formation of [WO3(C6H4O2)(H2O)]²⁻(aq) and H⁺(aq) from [WO2(C6H4O2)(OH)(H2O)]⁻(aq), ligand, in any protonation state: catecholate
functional: ωB97M-V/SMD//B3LYP-D4 with 12 explicit outer waters plus a DLPNO-CCSD(T) correction found without them
remark: the same calculation in ωB97M-V/SMD missed its lab check; the method's mean absolute error on like measurements is 1.9 log units
ionisation constant pKa at 25 °C: 6.6

formation of [MoOF5(OH)]²⁻ and H⁺ from [MoOF5]⁻ and H2O in water
functional: PBE0-D3(BJ)/SMD//B3LYP-D4 with 12 explicit outer waters
remark: the same calculation in ωB97M-V/SMD missed its lab check; the method's mean absolute error on like measurements is 2.2 log units
ionisation constant pKa at 25 °C: 9.4

[Pd(C3H4N2)(H2O)3]²⁺(aq) ⇌ [Pd(C3H4N2)(OH)(H2O)2]⁺(aq) + H⁺(aq), ligand, in any protonation state: pyrazole
functional: PBE0-D3(BJ)/SMD//B3LYP-D4 with 12 explicit outer waters
remark: the same calculation in ωB97M-V/SMD missed its lab check; the method's mean absolute error on like measurements is 2.2 log units
ionisation constant pKa at 25 °C: 1.4

formation of [Pt(OH)4]²⁻(aq) and H⁺(aq) from [Pt(OH)3(H2O)]⁻(aq)
functional: ωB97M-V/SMD//B3LYP-D4 with 12 explicit outer waters
remark: this method missed its lab check; the method's mean absolute error on like measurements is 1.6 log units
ionisation constant pKa at 25 °C: 9.8
standard Gibbs free energy of reaction at 25 °C: 55.7 kJ mol⁻¹

loss of H⁺ from [AuCl2(H2O)2]⁺ to give [AuCl2(OH)(H2O)] in water
functional: ωB97M-V/SMD//B3LYP-D4 with no outer waters and a literature proton hydration energy
remark: this method missed its lab check; the method's mean absolute error on like measurements is 4.1 log units
ionisation constant pKa at 25 °C: -8.0
standard Gibbs free energy of reaction at 25 °C: -45.6 kJ mol⁻¹

reaction [VO(C2H5NO2)(OH)2(H2O)2]⁺ ⇌ [VO2(C2H4NO2)(H2O)] + 2 H2O + H⁺ in aqueous solution, ligand, in any protonation state: glycinate
functional: ωB97M-V/SMD//B3LYP-D4 with no outer waters and a literature proton hydration energy
remark: this method missed its lab check; the method's mean absolute error on like measurements is 4.1 log units
ionisation constant pKa at 25 °C: -6.3
standard Gibbs free energy of reaction at 25 °C: -35.8 kJ mol⁻¹

deprotonation of [Ge(HO2)(OH)3(H2O)] to [Ge(HO2)(OH)4]⁻ and H⁺ in aqueous solution, ligand, in any protonation state: peroxide
functional: ωB97M-V/SMD//B3LYP-D4 with no outer waters and a literature proton hydration energy
remark: this method missed its lab check; the method's mean absolute error on like measurements is 4.1 log units
ionisation constant pKa at 25 °C: 2.3
standard Gibbs free energy of reaction at 25 °C: 13.1 kJ mol⁻¹

deprotonation of [As(H2PO4)(OH)2] to [As(HPO4)(OH)2]⁻ and H⁺ in aqueous solution, ligand, in any protonation state: phosphate
functional: ωB97M-V/SMD//B3LYP-D4 with no outer waters and a literature proton hydration energy
remark: this method missed its lab check; the method's mean absolute error on like measurements is 4.1 log units
ionisation constant pKa at 25 °C: 0.4
standard Gibbs free energy of reaction at 25 °C: 2.1 kJ mol⁻¹

the aqueous equilibrium [Zn(C3H4N2)(H2O)5]²⁺ ⇌ [Zn(C3H4N2)(OH)(H2O)3]⁺ + H2O + H⁺, ligand, in any protonation state: pyrazole
functional: ωB97M-V/SMD//B3LYP-D4 with 12 explicit outer waters plus a DLPNO-CCSD(T) correction found without them
remark: the same calculation in ωB97M-V/SMD missed its lab check; the method's mean absolute error on like measurements is 1.9 log units
ionisation constant pKa at 25 °C: 7.0

formation of [YF4(OH)(H2O)2]²⁻(aq) and H⁺(aq) from [YF4(H2O)3]⁻(aq)
functional: ωB97M-V/C-PCM//B3LYP-D4 with no outer waters and a literature proton hydration energy
remark: the same calculation in ωB97M-V/SMD missed its lab check
ionisation constant pKa at 25 °C: 15.4

the aqueous equilibrium [Bi(OH)2(H2O)4]⁺ ⇌ [Bi(OH)3] + 3 H2O + H⁺
functional: ωB97M-V/SMD//B3LYP-D4 with no outer waters and a literature proton hydration energy
remark: this method missed its lab check; the method's mean absolute error on like measurements is 4.1 log units
ionisation constant pKa at 25 °C: -2.0
standard Gibbs free energy of reaction at 25 °C: -11.2 kJ mol⁻¹

loss of H⁺ from [Zn(HSO4)(H2O)5]⁺ to give [Zn(SO4)(H2O)5] in water, ligand, in any protonation state: sulfate
functional: PBE0-D3(BJ)/SMD//B3LYP-D4 with no outer waters and a literature proton hydration energy
remark: the same calculation in ωB97M-V/SMD missed its lab check; the method's mean absolute error on like measurements is 4.1 log units
ionisation constant pKa at 25 °C: -1.0

the aqueous equilibrium [Pb(HO2)(H2O)4]⁺ ⇌ [Pb(HO2)(OH)(H2O)2] + H2O + H⁺, ligand, in any protonation state: peroxide
functional: LC-ωPBE-D3(BJ)/SMD//B3LYP-D4 with no outer waters and a literature proton hydration energy
remark: the same calculation in ωB97M-V/SMD missed its lab check; the method's mean absolute error on like measurements is 4.1 log units
ionisation constant pKa at 25 °C: 8.2

deprotonation of [CrO2(OH)2] to [CrO3(OH)]⁻ and H⁺ in aqueous solution
functional: r2SCAN-D4/SMD//B3LYP-D4 with no outer waters and a literature proton hydration energy
remark: the same calculation in ωB97M-V/SMD missed its lab check; the method's mean absolute error on like measurements is 4.0 log units
ionisation constant pKa at 25 °C: -3.7

deprotonation of [Hf(C6H4O2)(OH)2(H2O)2] to [Hf(C6H4O2)(OH)3(H2O)]⁻ and H⁺ in aqueous solution, ligand, in any protonation state: catecholate
functional: PBE0-D3(BJ)/SMD//B3LYP-D4 with 12 explicit outer waters
remark: the same calculation in ωB97M-V/SMD missed its lab check; the method's mean absolute error on like measurements is 2.2 log units
ionisation constant pKa at 25 °C: 5.3

formation of [BOF3]²⁻(aq) and H⁺(aq) from [BF3(OH)]⁻(aq)
functional: ωB97M-V/SMD//B3LYP-D4 with 12 explicit outer waters plus a DLPNO-CCSD(T) correction found without them
remark: the same calculation in ωB97M-V/SMD missed its lab check; the method's mean absolute error on like measurements is 1.9 log units
ionisation constant pKa at 25 °C: 18.0

the aqueous equilibrium [Ga(C2H6O7P2)(OH)(H2O)3] ⇌ [Ga(C2H5O7P2)(OH)(H2O)2]⁻ + H2O + H⁺, ligand, in any protonation state: 1-hydroxyethane-1,1-diphosphonate
functional: ωB97M-V/SMD//B3LYP-D4 with 12 explicit outer waters
remark: this method missed its lab check; the method's mean absolute error on like measurements is 1.6 log units
ionisation constant pKa at 25 °C: 6.2
standard Gibbs free energy of reaction at 25 °C: 35.6 kJ mol⁻¹

the aqueous equilibrium [Pd(OH)4(H2O)2] ⇌ [Pd(OH)5(H2O)]⁻ + H⁺
functional: ωB97M-V/SMD//B3LYP-D4 with 12 explicit outer waters plus a DLPNO-CCSD(T) correction found without them
remark: the same calculation in ωB97M-V/SMD missed its lab check; the method's mean absolute error on like measurements is 1.9 log units
ionisation constant pKa at 25 °C: 6.1

[ScF(H2O)5]²⁺(aq) ⇌ [ScF(OH)(H2O)4]⁺(aq) + H⁺(aq)
functional: PBE0-D3(BJ)/SMD//B3LYP-D4 with 12 explicit outer waters
remark: the same calculation in ωB97M-V/SMD missed its lab check; the method's mean absolute error on like measurements is 2.2 log units
ionisation constant pKa at 25 °C: 1.1

deprotonation of [CrO2(O2)(H2O)] to [CrO2(O2)(OH)]⁻ and H⁺ in aqueous solution, ligand, in any protonation state: peroxide
functional: ωB97M-V/SMD//B3LYP-D4 with no outer waters and a literature proton hydration energy
remark: this method missed its lab check; the method's mean absolute error on like measurements is 4.1 log units
ionisation constant pKa at 25 °C: -4.1
standard Gibbs free energy of reaction at 25 °C: -23.6 kJ mol⁻¹

[Al(HSO4)(H2O)5]²⁺(aq) ⇌ [Al(SO4)(H2O)5]⁺(aq) + H⁺(aq), ligand, in any protonation state: sulfate
functional: PBE0-D3(BJ)/SMD//B3LYP-D4 with 12 explicit outer waters
remark: the same calculation in ωB97M-V/SMD missed its lab check; the method's mean absolute error on like measurements is 2.2 log units; a species often fell apart among outer waters
ionisation constant pKa at 25 °C: -4.4

formation of [SbCl2(OH)3]²⁻ and H⁺ from [SbCl2(OH)2]⁻ and H2O in water
functional: LC-ωPBE-D3(BJ)/SMD//B3LYP-D4 with no outer waters and a literature proton hydration energy
remark: the same calculation in ωB97M-V/SMD missed its lab check; the method's mean absolute error on like measurements is 4.1 log units
ionisation constant pKa at 25 °C: 13.2

the aqueous equilibrium [Si(OH)3(H2O)2]⁺ ⇌ [Si(OH)4] + H2O + H⁺
functional: ωB97M-V/SMD//B3LYP-D4 with no outer waters and a literature proton hydration energy
remark: this method missed its lab check; the method's mean absolute error on like measurements is 4.1 log units
ionisation constant pKa at 25 °C: -16.8
standard Gibbs free energy of reaction at 25 °C: -96.0 kJ mol⁻¹

dissociation of H2S into H⁺ and HS⁻ in aqueous solution, ligand, in any protonation state: sulfide
functional: ωB97M-V/SMD//B3LYP-D4 with 12 explicit outer waters
remark: the method's mean absolute error on like measurements is 1.1 log units
ionisation constant pKa at 25 °C: 5.5
standard Gibbs free energy of reaction at 25 °C: 31.4 kJ mol⁻¹